rhombohedral ordered Sc0.4Ga0.4Al0.2N in R3m, no. 160, Zr(Sc) defect (site 2 of 2), 1-in-8 replacement by PET-OMat-S (machine-learned potential) → energy of substitution 0.83 eV
monoclinic MgCd3Zn2O6 in Pm, no. 6, Fe(Zn) defect (site 1 of 2), 1-in-4 replacement by HSE (remark: doubtful: it includes the strain energy of another functional's geometry) → energy of substitution 0.06 eV
hexagonal Hf2NiAl3 in P63/mmc, no. 194, Mo(Hf) defect, 1-in-12 replacement by r2SCAN+rVV10 → energy of substitution 0.42 eV
Al2Ge2O7 in P21/m, Sb substituting for Ge (site 1 of 2), 1 in 8 by r²SCAN → energy of substitution 2.73 eV
rhombohedral CrSiTe3 in R-3, no. 148, Ge(Si) defect, 1-in-6 replacement by r2SCAN+D3(BJ) → energy of substitution 0.13 eV
monoclinic Ag3Al in C2/m, no. 12, Pb(Al) defect, 1-in-8 replacement by HSE (remark: doubtful: it includes the strain energy of another functional's geometry) → energy of substitution 0.75 eV
monoclinic Ti4CoAl3 in Cm, no. 8, Pt(Co) defect, 1-in-5 replacement by r²SCAN → energy of substitution -1.65 eV
tetragonal MgC2 in P42/mnm, no. 136, Sn(Mg) defect, 1-in-8 replacement by HSE → energy of substitution 4.38 eV
monoclinic ordered Cd0.75Zn0.25Se0.75Te0.25 in Pm, no. 6, Hg(Zn) defect, 1-in-4 replacement by MS-PBEl (remark: doubtful: it includes the strain energy of another functional's geometry) → energy of substitution 0.73 eV
Ni2AuSn4 in R-3m, Ag substituting for Ni, 1 in 8 by GGA-PBEsol → energy of substitution 1.04 eV
NiAs-type MgTe in P63/mmc, no. 194, P(Te) defect, 1-in-24 replacement by PET-OMAD-S+D3(BJ) (machine-learned potential) → energy of substitution 1.19 eV
rhombohedral CaY2Al9 in R-3m, no. 166, Lu(Y) defect, 1-in-8 replacement by GGA-PBEsol → energy of substitution 0.21 eV
orthorhombic YTaN2 in Pnma, no. 62, La(Y) defect, 1-in-8 replacement by PET-OMAD-S (machine-learned potential) → energy of substitution 1.81 eV
trigonal TiMo3Se4Te4 in P3m1, no. 156, S(Se) defect (site 2 of 4), 1-in-12 replacement by HSE (remark: doubtful: it includes the strain energy of another functional's geometry) → energy of substitution -0.14 eV
orthorhombic Zn2PN3 in Cmc21, no. 36, Co(P) defect, 1-in-6 replacement by GGA-PBEsol → energy of substitution 4.70 eV
tetragonal ZrO2, Ba(Zr) defect, 1-in-16 replacement by rVV10 (remark: doubtful: it includes the strain energy of another functional's geometry) → energy of substitution 6.46 eV
tetragonal NbNi2Si2 in I4/mmm, no. 139, Cu(Ni) defect, 1-in-10 replacement by GGA-PBEsol → energy of substitution 0.80 eV
tetragonal GaAs in P42/mnm, no. 136, Sn(As) defect, 1-in-16 replacement by r²SCAN → energy of substitution 1.86 eV
Ag2HgSnSe2Te2 in C2, Cd substituting for Ag, 1 in 8 by r²SCAN → energy of substitution -0.49 eV
monoclinic Ti4TaRu in C2/m, no. 12, Hf(Ti) defect (next to 1 Ru), 1-in-24 replacement by r2SCAN+D3(BJ)+SOC (remark: doubtful: it includes the strain energy of another functional's geometry) → energy of substitution 0.44 eV
rhombohedral ScBi2InO6 in R3, no. 146, Pb(Bi) defect (site 2 of 2), 1-in-8 replacement by DFT-LDA (remark: doubtful: it includes the strain energy of another functional's geometry) → energy of substitution 0.81 eV
tetragonal Ti2TaRu4Al in P4/mmm, no. 123, Fe(Ru) defect, 1-in-16 replacement by r²SCAN → energy of substitution 1.33 eV
CaCdPH in P63mc, Lu substituting for Ca, 1 in 8 by optB86b-vdW (remark: doubtful: it includes the strain energy of another functional's geometry) → energy of substitution 1.00 eV
monoclinic PtPd2Ni5Ge8 in Pm, no. 6, Li(Pd) defect (next to 6 Ge, 2 Ni and 2 Pt), 1-in-4 replacement by GGA-PBEsol → energy of substitution 0.59 eV
Ti2GaC MAX phase, W(Ga) defect, 1-in-8 replacement by r²SCAN → energy of substitution 3.02 eV
rhombohedral SrRuIr2Ga4 in R-3m, no. 166, Au(Ru) defect, 1-in-4 replacement by r2SCAN+rVV10 → energy of substitution 0.97 eV
trigonal ordered Sn0.5Si1.5GeC in P3m1, no. 156, Al(Si) defect (next to 3 C and 1 Ge), 1-in-12 replacement by SevenNet-0 (machine-learned potential) → energy of substitution -0.75 eV
monoclinic ordered Hf0.5Ti0.5Te2 in P2/m, no. 10, Lu(Hf) defect, 1-in-4 replacement by rVV10 → energy of substitution -0.66 eV
MgAl2O4 in I41/amd, Br substituting for O, 1 in 16 by GGA-PBEsol → energy of substitution 8.25 eV
tetragonal Sc4Zn in I4/mmm, no. 139, Li(Zn) defect, 1-in-5 replacement by optPBE-vdW → energy of substitution 0.99 eV
HfTaS3Se, Fe(Ta) defect in a sheet, 1-in-6 replacement by r2SCAN+rVV10 (remark: doubtful: it includes the strain energy of another functional's geometry) → energy of substitution 2.12 eV
beta-MoGe2 in I4/mmm, Pb substituting for Mo, 1 in 9 by r²SCAN → energy of substitution 5.14 eV